Within RPBE//rev-vdW-DF2, AlHCl2* → AlCl2* + H* on η2-CuAl(001) (Al/Cu-terminated, axis convention b < c < a) (remark: this method puts whole depositions too far uphill) is found to have a Δ_rE for separately adsorbed species of 0.28 eV. Within PBEsol, the band of the O-H stretch of weakly hydrogen-bonded OH bonded to three La (the lower in wavenumber of 2 such; one mode per cell) at the reacting site before the step O-H* + MoO2Cl2 → O-MoO2Cl* + HCl on hydroxylated hexagonal La2O3(0001), with 10.0 OH per nm² (1.2 nm² cell) (remark: not checked against measurements; one of several forms of this termination; rough, from few k-points) is found to have an integrated IR absorption intensity per cell, summed over both in-plane polarisations of 60 km/mol. the elementary step SiH3N(CH3)2* → SiH2N(CH3)2* + H* on CoSi2(111) (Si termination) with N(CH3)2 pre-adsorbed at 3.6 per nm² (supercell area of 1.12 nm²) was studied in optB88-vdW//rev-vdW-DF2 (remark: the same calculation in rev-vdW-DF2 missed its lab check on clean surfaces' barriers), where its E_TS − E_IS, with the adsorbed reactant as initial state equals 0.78 eV and its E_TS relative to the gas-phase reactant equals 0.18 eV. An O atom (bonded to 2 Ga and 1 Zn; 1.67 Å from the defect) at interstitial H (charge +1; as a hydroxyl; nearest metals Ga at 2.5 Å, Ga at 2.6 Å, Ga at 2.6 Å, Zn at 2.7 Å and In at 2.8 Å) in a-InGaZnO (In:Ga:Zn = 2:3:1) was studied in HSE06 on r2SCAN geometries (remark: such values missed their lab check; a learned potential made the glass; the sign means little, as η is near 1), where its ¹⁷O NMR quadrupolar coupling parameter C_Q equals -4.61 MHz. Within r²SCAN, a freestanding 0.63 nm (100) film of Cu3Al (Pmmn, #59) (a shorter than b, 3 atomic layers, 300 K, current along [010]) (remark: not checked against measurements) is found to have a width-normalized ballistic conductance of 9.19 G₀/nm, an area-normalized ballistic conductance of 1.13 ×10¹⁵ S/m², a ballistic conductance per unit area relative to bulk of 1.20 and a CRTA conductivity divided by the bulk value at identical τ of 1.20. an O vacancy close to the o-HfO2(100)/a-Al2O3 heterointerface (1.3 Å into the amorphous Al2O3 from interface 1, at a site bonded to 3 Al, Fermi level at the VBM of orthorhombic HfO2, against O2 molecules) was studied in HISS (remark: one site in one model; not checked against measurements), where its defect formation energy in charge state +1 equals 2.91 eV and its defect formation energy in charge state 0 equals 6.92 eV. the decomposition of surface-bound SiBr3N(CH3)2 to surface-bound SiBr2N(CH3)2 and Br on Si-terminated ZrSi2(021) (c < a < b) was studied in RPBE//rev-vdW-DF2, where its E_TS relative to the gas-phase reactant equals 0.93 eV. Within r2SCAN ΔSCF, a W atom (bonded to 1 N at 1.90 Å, 1 O at 1.94 Å and 5 W at 2.61 to 3.27 Å; bonded to the added N; in the electrode's outer plane that the polarization points towards) at interstitial N (in the electrode's outer plane that the polarization points towards) in a stack of o-phase Hf0.5Zr0.5O2 with W(001) top and bottom electrodes and 6.0 added O per nm² (remark: atoms' shifts narrowly missed their lab check; one small model of the interface; the stack has a lower, rebuilt form; atoms move off their sites) is found to have a W 4f core-level shift relative to the same atom in the defect-free structure of 0.47 eV. Within r²SCAN, an O atom (bonded to 2 Ga and 1 Zn; 3.34 Å from the defect) at interstitial H (charge +1; as a hydroxyl; nearest metals Ga at 2.5 Å, Ga at 2.5 Å, Zn at 2.9 Å, In at 3.0 Å and In at 3.9 Å) in amorphous In-Ga-Zn oxide (In:Ga:Zn = 1:2:1) (remark: such values missed their lab check; a learned potential made the glass; the sign means little, as η is near 1) is found to have a ¹⁷O NMR quadrupolar coupling parameter C_Q of -5.05 MHz and an electric field gradient asymmetry parameter of 0.94. Within r2SCAN ΔSCF on r2SCAN+rVV10 geometries, a C atom (bonded to O and 2 C; one of 2 alike) of intact adsorbed hexafluoroacetylacetone (enol) on wurtzite ZnO(10-10) fluorinated to 11.9 F/nm² (at a coverage of 0.75/nm²) (remark: its lab check passed, but had no case like this; the surface is metastable, as it has a lower form; at best metastable, as a reacted form is lower; a bond of the surface opens; less sure, as electrons probably drifted into a level that the hole pulls down) is found to have a C 1s BE (vs. E_vac of the adsorbate-free surface, one-point calibration to experiment) of 294.38 eV. Within RPBE-D3(0) on r2SCAN+rVV10 geometries, one Ne atom on free-standing monolayer h-BN with a 16-atom hole (four rings, fused as in pyrene) whose 10 rim atoms each carry one H (the relaxed defect's faces differ, one named the top side) (remark: r2SCAN+rVV10 missed its lab check on the few such cases measured) is found to have an adsorption energy (in its physisorption well on the way in from above, negative if bound) of -0.067 eV. gaseous BiOCl (name: chlorooxobismuth) was studied in binary-encounter-Bethe (BEB) theory on G0W0 levels//ωB97X-D3(BJ) (remark: not checked against measurements), where its total cross section for ionization by electron impact at 12 eV equals 0.410 Å², its total cross section for ionization by electron impact at 15 eV equals 1.99 Å², its total cross section for ionization by electron impact at 20 eV equals 4.29 Å², its total cross section for ionization by electron impact at 30 eV equals 7.27 Å², its total cross section for ionization by electron impact at 50 eV equals 9.52 Å² and its total cross section for ionization by electron impact at 70 eV equals 9.87 Å².